DFT results

## unimolecular decomposition of CF2ClI(g) to CF2Cl(g) and I(g)
PBE0-D3(BJ)//ωB97X-D3(BJ) results
remark: not checked against measurements
bond cleavage energy at 0 K: 2.00 eV

## gas-phase dissociation Ru(allyl)I → Ru(allyl) + I
CCSD(T)//ωB97X-D3(BJ) results
remark: not checked against measurements
bond cleavage energy at 0 K: 3.00 eV